First-principles data

Calculations on Rh5B4 (P63/mmc) (r2SCAN structure) with r2SCAN with spin–orbit coupling yield a ⟨vF⟩ of 4.09 ×10⁵ m/s.
Calculations on the gas-phase reaction GeMe3(Me-amd) → GeMe3 + Me-amd (Me-amd: N,N'-dimethylacetamidinato) with ωB97M-V//PBE0-D3(BJ) (remark: not checked against measurements; unsure, as CCSD(T) disagrees) yield a bond dissociation energy at 298 K (as an enthalpy) of 328.5 kJ mol⁻¹, a ΔG (298 K, 1 bar) of 271 kJ mol⁻¹, a ΔG (500 K, 1 bar) of 230 kJ mol⁻¹ and a ΔG (700 K, 1 bar) of 189 kJ mol⁻¹.
With r2SCAN, we obtain for (Zn, Si)-codoped w-AlN with Zn on 25% and Si on 25% of cation sites (0 GPa, one Al₂₄Zn₁₂Si₁₂N₄₈ quasirandom supercell, lowest of the unconstrained ferroelectric switching paths found, 48 formula units) (remark: not checked against measurements) a ferroelectric switching barrier of 96.8 meV per formula unit.
Calculations on HF-adsorbed fluorinated rutile TiO₂(110) (rearranged, terminal + bridging F, 7.0 HF/nm²) (surface unit cell of 1.15 nm²) with r2SCAN+rVV10 (remark: a rebuilt layer, which a real surface needn't reach; sensitive to the slab's thickness) yield a ⟨q_Bader⟩, added F, CN_Ti = 1 of -0.62 e and a mean F-Ti bond length for added F bonded to 1 Ti of 1.773 Å.
With ωB97X-D3(BJ), we obtain for gaseous FeBr⁻ (quintet, anion of: iron monobromide) an iron–bromine distance of 2.432 Å.
Calculations on polar orthorhombic (Pca21) ZrO2 with Sc on 6.25% of the cation sites and compensating vacancies on 1.56% of the O sites ((111) film at +1% biaxial strain, one quasi-random Zr30Sc2O63 cell, single domain, axis 1 the long one and 3 along the polarization as counted from fluorite) with r2SCAN (remark: not checked against measurements) yield an e33 piezoelectric coefficient of -1.15 C/m², an e31 piezoelectric coefficient of -2.06 C/m², an e32 piezoelectric coefficient of -1.81 C/m², an e15 piezoelectric coefficient of -0.32 C/m² and an e24 piezoelectric coefficient of 0.73 C/m².
With rev-vdW-DF2, we obtain for splitting of CH₂CCC* into co-products CH₂C* and C2* on the (101̄5) face of ruthenium a carbon–carbon distance in the transition structure (bond being broken) of 1.89 Å, a TS imaginary mode frequency with a frozen slab (absolute value) of 576 cm^-1, a q_ads(TS), net Bader charge of -1.37 e and a ZPE correction to the forward barrier of -0.13 eV.
With harmonic transition-state theory on rev-vdW-DF2, we obtain for *Ir(CH₂CHCH₂)(CO)₃ + *H → *Ir(CO)₃ + *CH₃CHCH₂ on Ir(211) (remark: this method missed its lab check on barriers; a lower minimum lies just before the saddle; only an estimate, as no saddle converged) a 200 °C forward rate constant per site at unit coverages, log10(k/s⁻¹) of 7.9, a 300 °C forward rate constant per site at unit coverages, log10(k/s⁻¹) of 9.1 and a 400 °C forward rate constant per site at unit coverages, log10(k/s⁻¹) of 9.9.
With r2SCAN, we obtain for aluminum replacing hafnium in monoclinic HfO₂ (P2₁/c) (net magnetization 2 μB (q = +1), 1 μB (q = 0)) (remark: the same atoms are lower as another defect; one charge would lose its carrier to a band; such energies were too low in their lab check) a vertical emission energy for recombination of a conduction band electron with the defect in charge state +1 of 3.99 eV.
With scalar-relativistic Hartree-Fock, we obtain for an isolated system of one neutral rubidium atom and one neutral strontium atom (lowest state found, referenced to the free atoms) (remark: not checked against measurements) an interaction energy at a separation of 3.5 Å of 0.718 eV, an interaction energy at a separation of 3.75 Å of 0.427 eV and an interaction energy at a separation of 4 Å of 0.234 eV.
With HSE06-D3(BJ) on r2SCAN+rVV10 geometries, we obtain for a bilayer of α-In2Se3-type Ga2Se3 (fourfold side down) midway between AbBcA BaAcB and AbBcA CbBaC stacking (stacking order: bottom → top, anions: uppercase) (remark: not checked against measurements) an electrostatic potential jump from the vacuum below to the vacuum above of -2612.9 mV.
With LDA, we obtain for a (001) superlattice of rutile TiO2 and GeO2 (3 and 3 cation planes in turn, stress-free) (remark: not checked against measurements) an energy above the phase-separated mixture of 0.5 rutile TiO₂ and 0.5 rutile GeO₂ of 98.7 meV per formula unit.